crystal; symmetry; theory; result
Ag2CuSbO4; P1, #1; r2SCAN+rVV10; formation enthalpy -0.90 eV atom⁻¹
Y2Fe3RhGe4; P-4m2, #115; PBEsol; mean atomic volume 15.9 A^3/atom
V2MnH6; I4/mmm, #139; r2SCAN; calculated E_g 0.00 eV
NaLiTi3(CN2)3N2; Cm; r2SCAN; mean atomic volume 10.9 A^3/atom